Calculated properties

When the RP-type layered perovskite Ca3Zr2O7 ((001) film at +2% biaxial strain, space group Cmc21) is calculated with r²SCAN+rVV10 (remark: not checked against measurements), the normalized projection of the VBM onto O atoms is 0.95, the fractional contribution of zirconium to the conduction band edge is 0.83, the fractional contribution of calcium to the conduction band edge is 0.11 and the fractional contribution of oxygen to the conduction band edge is 0.06.

When an N atom (bonded to 2 C and Hf; one of 2 alike) of intact adsorbed Hf(NMe2)4 on clean NiAl(110) slab (adsorption density 1.08 nm⁻²) is calculated with r²SCAN ΔSCF on r²SCAN+rVV10 geometries (remark: its lab check passed, but had no case like this; the hole is probably overscreened in this small cell), the N 1s binding energy (referenced to the Fermi level, calibrated to one measured line) is 398.11 eV.